DFT results

low-density a-InGaZnO4 (ρ = 5.24 g/cm³), O atom (bonded to 2 In and 2 Zn; 3.70 Å from the defect) at an O vacancy holding two H (charge +2; as one H on metal and a hydroxyl; the missing O was bonded to 2 In and 2 Zn; nearest metals In at 2.0 Å, In at 2.2 Å, Zn at 2.2 Å, Zn at 2.3 Å and Ga at 3.4 Å)
functional: r²SCAN
remark: not checked against measurements; a learned potential made the glass; without the cell's charged background, about 0.2 eV higher per unit of positive charge; with the core hole its sign may differ
O 1s binding energy shift without final-state effects, relative to the O average in the defect-free film: 0.03 eV
change in the atom's initial-state O 1s binding energy on introducing the defect: 0.32 eV

amorphous indium gallium zinc oxide with an atomic ratio of In:Ga:Zn = 5:1:6, O atom (bonded to 2 In and 2 Zn; 3.06 Å from the defect) at interstitial H (charge -1; as a hydroxyl; nearest metals Zn at 2.5 Å, In at 2.6 Å, In at 2.6 Å, Ga at 2.7 Å and Zn at 2.9 Å)
functional: r²SCAN
remark: not checked against measurements; a learned potential made the glass; it may ionize in a larger cell; metals trap two of the electrons, and in HSE06 such forms are almost never as stable as charge +1; without the cell's charged background, about 0.2 eV higher per unit of positive charge; with the core hole its sign may differ
O 1s binding energy shift without final-state effects, relative to the O average in the defect-free film: -0.07 eV
change in the atom's initial-state O 1s binding energy on introducing the defect: 0.05 eV

amorphous indium gallium zinc oxide with an atomic ratio of In:Ga:Zn = 2:2:1, O atom (bonded to 2 In, 1 Ga and 1 Zn; 2.89 Å from the defect) at interstitial H (charge +1; as a hydroxyl; nearest metals Zn at 2.5 Å, Zn at 2.6 Å, Ga at 2.7 Å, In at 2.7 Å and In at 2.9 Å)
functional: r²SCAN
remark: not checked against measurements; a learned potential made the glass; without the cell's charged background, about 0.2 eV higher per unit of positive charge; with the core hole its sign may differ
O 1s binding energy shift without final-state effects, relative to the O average in the defect-free film: 0.56 eV
change in the atom's initial-state O 1s binding energy on introducing the defect: 0.01 eV

amorphous indium gallium zinc oxide with an atomic ratio of In:Ga:Zn = 4:1:1, O atom (neighbours Ga at 1.91 Å (which has 3 O), In at 2.20 Å (6 O), In at 2.22 Å (5 O), In at 2.31 Å (6 O); 2.61 Å from the defect) at an O vacancy holding one H (charge -1; as H on metal; the missing O was bonded to 2 In and 1 Ga; nearest metals In at 1.7 Å, In at 1.8 Å, In at 2.1 Å, In at 3.0 Å and In at 3.6 Å)
functional: r²SCAN
remark: not checked against measurements; a learned potential made the glass; it may ionize in a larger cell; metals trap two of the electrons, and in HSE06 such forms are almost never as stable as charge +1; without the cell's charged background, about 0.2 eV higher per unit of positive charge; with the core hole its sign may differ
O 1s binding energy shift without final-state effects, relative to the O average in the defect-free film: 0.32 eV
change in the atom's initial-state O 1s binding energy on introducing the defect: 0.38 eV

amorphous In-Ga-Zn oxide (In:Ga:Zn = 4:2:3), O atom (bonded to 1 In and 2 Ga; 3.49 Å from the defect) at an O vacancy holding two H (charge +2; as one H on metal and a hydroxyl; the missing O was bonded to 2 In and 2 Ga; nearest metals Ga at 1.8 Å, Ga at 2.2 Å, In at 2.4 Å, In at 2.5 Å and Zn at 3.5 Å)
functional: r²SCAN
remark: not checked against measurements; a learned potential made the glass; without the cell's charged background, about 0.2 eV higher per unit of positive charge; with the core hole its sign may differ
O 1s binding energy shift without final-state effects, relative to the O average in the defect-free film: 0.58 eV
change in the atom's initial-state O 1s binding energy on introducing the defect: 0.09 eV

amorphous In-Ga-Zn oxide (In:Ga:Zn = 2:1:2), O atom (neighbours Ga at 1.78 Å (which has 4 O), Ga at 1.85 Å (4 O), In at 2.16 Å (6 O); 2.92 Å from the defect) at an O vacancy (charge +2; the missing O was bonded to 1 In and 2 Ga; nearest metals Ga at 2.6 Å, In at 2.7 Å, Ga at 2.8 Å, Zn at 3.3 Å and Ga at 3.3 Å)
functional: r²SCAN
remark: not checked against measurements; a learned potential made the glass; without the cell's charged background, about 0.2 eV higher per unit of positive charge; with the core hole its sign may differ
O 1s binding energy shift without final-state effects, relative to the O average in the defect-free film: 0.07 eV
change in the atom's initial-state O 1s binding energy on introducing the defect: 0.32 eV

amorphous Ga-Zn oxide (Ga:Zn = 5:1), O atom (bonded to 2 Ga and 1 Zn; 3.02 Å from the defect) at interstitial H (charge +1; as a hydroxyl; nearest metals Ga at 2.5 Å, Ga at 2.5 Å, Zn at 2.5 Å, Zn at 2.5 Å and Ga at 2.6 Å)
functional: r²SCAN
remark: not checked against measurements; a learned potential made the glass; includes a lasting rearrangement of the glass; without the cell's charged background, about 0.2 eV higher per unit of positive charge; with the core hole its sign may differ
O 1s binding energy shift without final-state effects, relative to the O average in the defect-free film: -0.43 eV
change in the atom's initial-state O 1s binding energy on introducing the defect: -0.26 eV

amorphous indium gallium zinc oxide with an atomic ratio of In:Ga:Zn = 1:1:2, O atom (bonded to 1 In, 1 Ga and 2 Zn; to 1 In, 1 Ga and 1 Zn without the defect; 3.54 Å from the defect) at an O vacancy holding one H (charge -1; as H on metal; the missing O was bonded to 2 In and 2 Zn; nearest metals Zn at 1.6 Å, In at 1.9 Å, Zn at 2.3 Å, In at 2.8 Å and Zn at 3.5 Å)
functional: r²SCAN
remark: not checked against measurements; a learned potential made the glass; metals trap two of the electrons, and in HSE06 such forms are almost never as stable as charge +1; without the cell's charged background, about 0.2 eV higher per unit of positive charge; with the core hole its sign may differ
O 1s binding energy shift without final-state effects, relative to the O average in the defect-free film: -0.14 eV
change in the atom's initial-state O 1s binding energy on introducing the defect: 0.16 eV

amorphous indium gallium zinc oxide with an atomic ratio of In:Ga:Zn = 2:1:1, O atom (neighbours Zn at 1.99 Å (which has 4 O), In at 2.08 Å (5 O), In at 2.08 Å (5 O); 2.75 Å from the defect) at an O vacancy (charge 0; the missing O was bonded to 1 In and 2 Ga; nearest metals Ga at 1.6 Å, Ga at 1.6 Å, In at 2.1 Å, Zn at 3.2 Å and In at 3.2 Å)
functional: r²SCAN
remark: not checked against measurements; a learned potential made the glass; with the core hole its sign may differ
O 1s binding energy shift without final-state effects, relative to the O average in the defect-free film: 0.20 eV
change in the atom's initial-state O 1s binding energy on introducing the defect: 0.24 eV

a-InZnO (In:Zn = 1:1), O atom (bonded to 2 In and 2 Zn; 3.22 Å from the defect) at an O vacancy (charge 0; the missing O was bonded to 1 In and 3 Zn; nearest metals Zn at 1.5 Å, Zn at 1.7 Å, Zn at 1.7 Å, Zn at 2.7 Å and In at 3.0 Å)
functional: r²SCAN
remark: not checked against measurements; a learned potential made the glass; it may ionize in a larger cell; includes a lasting rearrangement of the glass; with the core hole its sign may differ
O 1s binding energy shift without final-state effects, relative to the O average in the defect-free film: 0.19 eV
change in the atom's initial-state O 1s binding energy on introducing the defect: 0.03 eV

a-InZnO (In:Zn = 1:2), O atom (bonded to 1 In and 3 Zn; 3.94 Å from the defect) at interstitial H (charge -1; as a hydroxyl; nearest metals Zn at 2.5 Å, Zn at 2.5 Å, Zn at 2.6 Å, Zn at 2.6 Å and In at 2.7 Å)
functional: r²SCAN
remark: not checked against measurements; a learned potential made the glass; it may ionize in a larger cell; metals trap two of the electrons, and in HSE06 such forms are almost never as stable as charge +1; without the cell's charged background, about 0.2 eV higher per unit of positive charge; with the core hole its sign may differ
O 1s binding energy shift without final-state effects, relative to the O average in the defect-free film: 0.18 eV
change in the atom's initial-state O 1s binding energy on introducing the defect: -0.18 eV

amorphous indium gallium zinc oxide with an atomic ratio of In:Ga:Zn = 10:1:1, O atom (bonded to 2 In and 1 Zn; 2.87 Å from the defect) at an O vacancy (charge 0; the missing O was bonded to 3 In; nearest metals In at 2.0 Å, In at 2.1 Å, In at 2.3 Å, In at 2.9 Å and Zn at 3.2 Å)
functional: r²SCAN
remark: not checked against measurements; a learned potential made the glass; it may ionize in a larger cell; with the core hole its sign may differ
O 1s binding energy shift without final-state effects, relative to the O average in the defect-free film: -0.16 eV
change in the atom's initial-state O 1s binding energy on introducing the defect: 0.16 eV

amorphous indium gallium zinc oxide with an atomic ratio of In:Ga:Zn = 3:1:2, O atom (bonded to 1 In, 1 Ga and 1 Zn; 2.85 Å from the defect) at interstitial H (charge +1; as a hydroxyl; nearest metals Zn at 2.2 Å, Ga at 2.5 Å, In at 2.6 Å, In at 2.9 Å and In at 2.9 Å)
functional: r²SCAN
remark: not checked against measurements; a learned potential made the glass; without the cell's charged background, about 0.2 eV higher per unit of positive charge; with the core hole its sign may differ
O 1s binding energy shift without final-state effects, relative to the O average in the defect-free film: 0.29 eV
change in the atom's initial-state O 1s binding energy on introducing the defect: 0.15 eV

amorphous indium gallium zinc oxide with an atomic ratio of In:Ga:Zn = 5:1:3, O atom (bonded to 2 In and 2 Zn; 2.51 Å from the defect) at interstitial H (charge +1; as a hydroxyl; nearest metals Ga at 2.4 Å, Zn at 2.5 Å, Zn at 2.6 Å, Zn at 3.1 Å and Ga at 3.2 Å)
functional: r²SCAN
remark: not checked against measurements; a learned potential made the glass; includes a lasting rearrangement of the glass; without the cell's charged background, about 0.2 eV higher per unit of positive charge; with the core hole its sign may differ
O 1s binding energy shift without final-state effects, relative to the O average in the defect-free film: 0.28 eV
change in the atom's initial-state O 1s binding energy on introducing the defect: 0.10 eV

amorphous-phase Ga2O3, O atom (bonded to 3 Ga; 2.32 Å from the defect) at an O vacancy holding one H (charge +1; as H on metal; the missing O was bonded to 3 Ga; nearest metals Ga at 1.7 Å, Ga at 1.8 Å, Ga at 2.4 Å, Ga at 3.0 Å and Ga at 3.1 Å)
functional: r²SCAN
remark: not checked against measurements; a learned potential made the glass; includes a lasting rearrangement of the glass; without the cell's charged background, about 0.2 eV higher per unit of positive charge; with the core hole its sign may differ
O 1s binding energy shift without final-state effects, relative to the O average in the defect-free film: -0.08 eV
change in the atom's initial-state O 1s binding energy on introducing the defect: 0.55 eV

a-InGaO (In:Ga = 1:2), O atom (bonded to 1 In and 3 Ga; to 1 In and 2 Ga without the defect; 2.92 Å from the defect) at an O vacancy holding one H (charge +1; as H on metal; the missing O was bonded to 2 In and 2 Ga; nearest metals Ga at 1.8 Å, Ga at 2.2 Å, In at 2.3 Å, In at 2.7 Å and Ga at 3.5 Å)
functional: r²SCAN
remark: not checked against measurements; a learned potential made the glass; includes a lasting rearrangement of the glass; without the cell's charged background, about 0.2 eV higher per unit of positive charge; with the core hole its sign may differ
O 1s binding energy shift without final-state effects, relative to the O average in the defect-free film: -0.05 eV
change in the atom's initial-state O 1s binding energy on introducing the defect: -0.02 eV

amorphous indium gallium zinc oxide with an atomic ratio of In:Ga:Zn = 3:1:1, O atom (bonded to 2 In and 1 Ga; to 2 In and 2 Ga without the defect; 3.50 Å from the defect) at an O vacancy (charge +2; the missing O was bonded to 3 In; nearest metals In at 2.2 Å, In at 2.2 Å, In at 2.7 Å, In at 3.4 Å and In at 3.6 Å)
functional: r²SCAN
remark: not checked against measurements; a learned potential made the glass; includes a lasting rearrangement of the glass; without the cell's charged background, about 0.2 eV higher per unit of positive charge; with the core hole its sign may differ
O 1s binding energy shift without final-state effects, relative to the O average in the defect-free film: -0.28 eV
change in the atom's initial-state O 1s binding energy on introducing the defect: -0.24 eV